Q: What does GGA-PBEsol give for Th2Si (I4/mcm)?
A: The mean density of states in a window of roughly ±0.2 eV centred on E_F is 0.737 states/eV per atom.